DFT results

With r2SCAN, we obtain for Si on C's site next to interstitial O in 4H-SiC (P63mc) (4H polytype, charge -2, Cs symmetry, atom: the defect's O, with 3 Si as neighbours) an Einstein wavenumber ν̃_E in the stiffest direction with the remaining atoms held fixed of 699 1/cm, an Einstein-oscillator wavenumber ν̃_E for one atom vibrating along its second-stiffest axis in an otherwise rigid lattice of 601 1/cm and a ν̃_E (softest axis, all other atoms fixed) of 480 1/cm.

Calculations on the oxygen-oxygen pair (O(i)–O(i)) in c-silicon (charge 0, Cs symmetry, atom: one of the defect's two O, with 2 Si as neighbours) with r2SCAN yield an Einstein wavenumber ν̃_E in the stiffest direction with the remaining atoms held fixed of 965 1/cm, an Einstein-oscillator wavenumber ν̃_E for one atom vibrating along its second-stiffest axis in an otherwise rigid lattice of 379 1/cm and a ν̃_E (softest axis, all other atoms fixed) of 193 1/cm.

Calculations on the oxygen-oxygen pair (O(i)–O(i)) in α-quartz silica (charge 0, C1 symmetry, atom: one of the defect's two O, with 1 O as neighbours) with r2SCAN yield an Einstein wavenumber ν̃_E in the stiffest direction with the remaining atoms held fixed of 1152 1/cm, an Einstein-oscillator wavenumber ν̃_E for one atom vibrating along its second-stiffest axis in an otherwise rigid lattice of 349 1/cm and a ν̃_E (softest axis, all other atoms fixed) of 127 1/cm.

With r2SCAN, we obtain for the niobium-nitrogen pair (Nb(Hf)–N(i)) in monoclinic hafnium oxide (charge +4, C1 symmetry, atom: the defect's N, with 3 O, 1 Nb and 2 Hf as neighbours) an Einstein wavenumber ν̃_E in the stiffest direction with the remaining atoms held fixed of 895 1/cm, an Einstein-oscillator wavenumber ν̃_E for one atom vibrating along its second-stiffest axis in an otherwise rigid lattice of 729 1/cm and a ν̃_E (softest axis, all other atoms fixed) of 660 1/cm.

With HSE06 at r2SCAN's lattice, we obtain for carbon at an interstitial site in beta-silicon nitride (P63/m, #176) (charge 0, Cs symmetry, atom: the defect's C, with 1 N and 3 Si as neighbours) an Einstein wavenumber ν̃_E in the stiffest direction with the remaining atoms held fixed of 865 1/cm.

With r2SCAN, we obtain for the iron-hydrogen pair (Fe(Ga)–H(i)) in wurtzite gallium nitride (charge 0, Cs symmetry, atom: the defect's H, with 1 N and 1 Fe as neighbours) an Einstein wavenumber ν̃_E in the stiffest direction with the remaining atoms held fixed of 3070 1/cm, an Einstein-oscillator wavenumber ν̃_E for one atom vibrating along its second-stiffest axis in an otherwise rigid lattice of 851 1/cm and a ν̃_E (softest axis, all other atoms fixed) of 830 1/cm.

With r2SCAN, we obtain for C on Al's site next to C on Al's site in α-Al2O3 (R-3c) (charge -4, C1 symmetry, atom: one of the defect's two C, with 1 C and 2 O as neighbours) an Einstein wavenumber ν̃_E in the stiffest direction with the remaining atoms held fixed of 1439 1/cm, an Einstein-oscillator wavenumber ν̃_E for one atom vibrating along its second-stiffest axis in an otherwise rigid lattice of 951 1/cm and a ν̃_E (softest axis, all other atoms fixed) of 526 1/cm.

Calculations on the nitrogen-vacancy pair (N(O)–V(In)) in bixbyite indium oxide (charge +2, C1 symmetry, atom: the defect's N, with 2 O as neighbours) with r2SCAN (remark: the defect has a further local mode, which wasn't calculated) yield an Einstein wavenumber ν̃_E in the stiffest direction with the remaining atoms held fixed of 1010 1/cm, an Einstein-oscillator wavenumber ν̃_E for one atom vibrating along its second-stiffest axis in an otherwise rigid lattice of 969 1/cm and a ν̃_E (softest axis, all other atoms fixed) of 204 1/cm.